Calculated properties

Compound	Symmetry	Case	Functional	Remark	Result
CaWS4	I41/a	-	mBJ	-	hole eff. mass (directional harmonic avg.) 1.470 m0
wurtzite BP	P63mc	-	rSCAN	-	hole eff. mass (directional harmonic avg.) 0.335 m0
Mg3MnO4	Cmmm, #65	-	DFT (r2SCAN)	doubtful	hole eff. mass (directional harmonic avg.) 2.846 m0
BaSnO3	P21/m	-	DFT (PBEsol)	doubtful	hole eff. mass (directional harmonic avg.) 3.802 m0
C4H8N10S8	P-1, #2	-	rev-vdW-DF2	doubtful	hole eff. mass (directional harmonic avg.) 2.582 m0
Ag5Se2Cl	C2/m	+2.4% biaxial strain in the (001) plane, other dimensions held	DFT (PBEsol)	doubtful: it relaxed to a cell whose proportions differ from the given one's by over 8%	hole eff. mass (directional harmonic avg.) 0.587 m0; strain energy E_s 9.375 meV per atom; average in-plane stress (tensile positive) 2.980 GPa
Cd2HfTiO6	R3, #146	uniaxially strained by -1.5% along [0001]	N12	doubtful	hole eff. mass (directional harmonic avg.) 1.586 m0
Mg2SeS	P-4m2, #115	uniaxially strained by -1% along [100]	hybrid DFT (HSE06)	doubtful	hole eff. mass (directional harmonic avg.) 0.645 m0
NaCl-type BaO	-	[001]–[110] shear strain: +3%	DFT (PBEsol)	doubtful	hole eff. mass (directional harmonic avg.) 0.980 m0
K4BeAsP	R3m, #160	-	DFT (PBEsol)	doubtful	hole eff. mass (directional harmonic avg.) 2.429 m0
Bi2OS2	P4/nmm, #129	-1.5% equibiaxial strain in (001)	DFT (LDA)	-	hole eff. mass (directional harmonic avg.) 0.172 m0
PbIn2SnO6	R-3	-	GLLB-SC	doubtful	hole eff. mass (directional harmonic avg.) 1.621 m0
Cu4Al2InBS8	C2, #5	-0.5% equibiaxial strain in (001)	DFT (PBEsol)	-	hole eff. mass (directional harmonic avg.) 0.749 m0; strain energy E_s 0.511 meV per atom; average in-plane stress (tensile positive) -0.803 GPa
ZrSi4C5	P3m1, #156	-	DFT (PBEsol)	doubtful	hole eff. mass (directional harmonic avg.) 0.524 m0
LaAuO2	Pnnm, #58	+1% equibiaxial strain in (010)	DFT (r2SCAN)	doubtful	hole eff. mass (directional harmonic avg.) 1.052 m0
C9H11NO3	P1	-	HSE06+D3	doubtful	hole eff. mass (directional harmonic avg.) 6.601 m0
perfluoronaphthalene (C10F8)	-	ε = +2.4% along [010], all other strain components zero	HISS	doubtful	hole eff. mass (directional harmonic avg.) 7.942 m0
Kr	Fm-3m, #225	pressure: 6 GPa	rVV10	doubtful	hole eff. mass (directional harmonic avg.) 0.963 m0
pyrite-type SiN2	-	uniaxially strained by +1.2% along [001]	DFT (PBEsol)	doubtful	hole eff. mass (directional harmonic avg.) 0.699 m0
C25H23NS	C2, #5	-	PBEsol+D3	doubtful	hole eff. mass (directional harmonic avg.) 4.767 m0
Rb2AgRhCl6	Fm-3m, #225	-	SCAN	-	hole eff. mass (directional harmonic avg.) 2.784 m0
Al4SnGeTe2	I-4	-2.4% uniaxial strain along [110]	DFT (r2SCAN)	doubtful	hole eff. mass (directional harmonic avg.) 0.222 m0
C12H8AuN5O3	C2, #5	-	r²SCAN+D3(BJ)-ATM	doubtful	hole eff. mass (directional harmonic avg.) 2.385 m0
MgSnPAs	I2_12_12_1, #24	-	TPSS	-	hole eff. mass (directional harmonic avg.) 0.225 m0